First-principles data

HSE06 predicts that neutral antisite S on the Pb sublattice (S_Pb) (site 4 of 4) in Pb₇SnS₈ in P4/mmm (supercell of 32 atoms) (remark: doubtful: the moment doesn't fit the electron count, so bands are partly filled on this k-mesh) has a computed highest occupied to lowest unoccupied eigenvalue gap of 0.000 eV, a total spin moment per cell of 2.75 Bohr magnetons and a largest atomic spin magnetic moment of 1.142 Bohr magnetons.
HSE06 gives MgCd3TeSe3 in P1 a computed bandgap energy of 1.60 eV.
r²SCAN+D3(BJ) predicts that W2Se3Te in P1 has a lattice parameter along the a axis of 3.355 Å, a b of 5.802 Å and a c of 13.84 Å.
HSE06 gives Nb₂NiGe₂ in C2/m (remark: doubtful: it includes the strain energy of another functional's geometry) a formation energy from the elements of -0.54 eV/atom.
PET-OMat-S (machine-learned potential) gives Sn substituting for Ga (site 3 of 7) in InGa7Te3Se5 in P3m1 (1 in 21) (remark: doubtful: it includes the strain energy of another functional's geometry) a substitution energy E_sub of 0.83 eV.
SevenNet-l3i5 (machine-learned potential) predicts that a neutral interstitial O atom (Oᵢ) in Cs₂KCdF₆ in C2/m (30-atom simulation cell, with respect to the elemental phases) has a formation energy of 1.42 eV.
PBEsol predicts that the (100) surface of Au8In in C2/m (17.2 Å film) has an average nearest-neighbor distance of 2.825 Å, a z_max − z_min of the slab's atomic positions of 15.57 Å and a shortest interatomic distance d_min of 2.769 Å.
HSE06 predicts that the (100) surface of AgCu7 in I4/mmm (7.3 Å film) has an electron work function of 4.24 eV.